Simulation summary

[r²SCAN's bands fitted to HSE06's (with spin-orbit coupling)] zinc-blende gallium(III) antimonide: electronic band gap used (HSE06 hybrid functional, spin-orbit effects included) = 0.66 eV
[r²SCAN's bands fitted to HSE06's (with spin-orbit coupling)] Ag2CdSiTe4 (I-42m, No. 121): electronic band gap used (HSE06 hybrid functional, spin-orbit effects included) = 0.86 eV
[r²SCAN's bands fitted to HSE06's (with spin-orbit coupling)] C3Sc4 (I-43d, No. 220), temperature: 900, bands: hse06, carriers: electrons, doping: 19: electronic band gap used (HSE06 hybrid functional, spin-orbit effects included) = 0.97 eV
[r²SCAN's bands fitted to HSE06's (with spin-orbit coupling)] stannite Cu2ZnGeS4 (I-42m): electronic band gap used (HSE06 hybrid functional, spin-orbit effects included) = 1.64 eV
[r²SCAN's bands fitted to HSE06's (with spin-orbit coupling)] AgIn3P2Te2 (P-4m2): electronic band gap used (HSE06 hybrid functional, spin-orbit effects included) = 0.60 eV
[r²SCAN's bands fitted to HSE06's (with spin-orbit coupling)] Mg2Mo3O8 (P63mc, No. 186): electronic band gap used (HSE06 hybrid functional, spin-orbit effects included) = 2.97 eV
[r²SCAN's bands fitted to HSE06's (with spin-orbit coupling)] wurtz-stannite AgCd2GaS4: electronic band gap used (HSE06 hybrid functional, spin-orbit effects included) = 2.23 eV
[r²SCAN's bands fitted to HSE06's (with spin-orbit coupling)] tripotassium phosphide (K3P) (P63/mmc, No. 194): electronic band gap used (HSE06 hybrid functional, spin-orbit effects included) = 0.99 eV
[r²SCAN's bands fitted to HSE06's (with spin-orbit coupling)] Tl2HfTe3 (P21/m): electronic band gap used (HSE06 hybrid functional, spin-orbit effects included) = 0.27 eV
[r²SCAN's bands fitted to HSE06's (with spin-orbit coupling)] mercury(I) tungstate (Hg2WO4) (C2/c, No. 15): electronic band gap used (HSE06 hybrid functional, spin-orbit effects included) = 2.76 eV
[r²SCAN's bands fitted to HSE06's (with spin-orbit coupling)] chalcopyrite magnesium silicon arsenide (I-42d, No. 122): electronic band gap used (HSE06 hybrid functional, spin-orbit effects included) = 1.77 eV
[r²SCAN's bands fitted to HSE06's (with spin-orbit coupling)] MgGeP2 (I-42d): electronic band gap used (HSE06 hybrid functional, spin-orbit effects included) = 2.07 eV
[r²SCAN's bands fitted to HSE06's (with spin-orbit coupling)] phosphorus nitride imide (PN2H) (P212121, No. 19): electronic band gap used (HSE06 hybrid functional, spin-orbit effects included) = 6.39 eV
[r²SCAN's bands fitted to HSE06's (with spin-orbit coupling)] CuGa2AsTe2 (I-4m2), temperature: 300, bands: hse06, carriers: holes, doping: 19: electronic band gap used (HSE06 hybrid functional, spin-orbit effects included) = 0.77 eV
[r²SCAN's bands fitted to HSE06's (with spin-orbit coupling)] BaCuTe3Y (Cmcm, No. 63): electronic band gap used (HSE06 hybrid functional, spin-orbit effects included) = 0.90 eV
[r²SCAN's bands fitted to HSE06's (with spin-orbit coupling)] La3CuSnSe7 (P63): electronic band gap used (HSE06 hybrid functional, spin-orbit effects included) = 2.05 eV
[r²SCAN's bands fitted to HSE06's (with spin-orbit coupling)] Ga4O11Sc4 (P1, No. 1): electronic band gap used (HSE06 hybrid functional, spin-orbit effects included) = 2.83 eV
[r²SCAN's bands fitted to HSE06's (with spin-orbit coupling)] MgSb2 (I4122): electronic band gap used (HSE06 hybrid functional, spin-orbit effects included) = 1.34 eV
[r²SCAN's bands fitted to HSE06's (with spin-orbit coupling)] Cu2O7Sr4 (P21/c, No. 14): electronic band gap used (HSE06 hybrid functional, spin-orbit effects included) = 2.21 eV
[r²SCAN's bands fitted to HSE06's (with spin-orbit coupling)] BaIn2Sb4 (Pnma, No. 62): electronic band gap used (HSE06 hybrid functional, spin-orbit effects included) = 0.47 eV
[r²SCAN's bands fitted to HSE06's (with spin-orbit coupling)] pyrite-type MgSe2, temperature: 600, bands: hse06, carriers: holes, doping: 19: electronic band gap used (HSE06 hybrid functional, spin-orbit effects included) = 2.62 eV
[r²SCAN's bands fitted to HSE06's (with spin-orbit coupling)] O8Se2VY (P21/c, No. 14): electronic band gap used (HSE06 hybrid functional, spin-orbit effects included) = 4.15 eV
[r²SCAN's bands fitted to HSE06's (with spin-orbit coupling)] HgIn4P4S (R3m): electronic band gap used (HSE06 hybrid functional, spin-orbit effects included) = 1.12 eV
[r²SCAN's bands fitted to HSE06's (with spin-orbit coupling)] Ge2O6Sn (C2/c, No. 15): electronic band gap used (HSE06 hybrid functional, spin-orbit effects included) = 4.29 eV